| Formula | Case | Functional | Remark | 200 °C forward rate constant, log10(k/s⁻¹) | 300 °C forward rate constant, log10(k/s⁻¹) | 400 °C forward rate constant, log10(k/s⁻¹) |
|---|---|---|---|---|---|---|
| SiH₃N(CH₃)₂* → SiH₂N(CH₃)₂* + H* step on Si-terminated TaSi₂(10-12) at a N(CH₃)₂ precoverage of 3.9 nm⁻² | 1.53 nm² surface supercell | harmonic transition-state theory on optB88-vdW//rev-vdW-DF2 | the same calculation in rev-vdW-DF2 missed its lab check on clean surfaces' barriers; an adsorbed state may be short-lived; it may split as it lands; the layer rearranges into a higher form than its reference, and a lower one may exist; no saddle, as the path falls straight to the products; may be too fast, as any rise to the separated fragments isn't counted | 8.1 | 8.4 | 8.6 |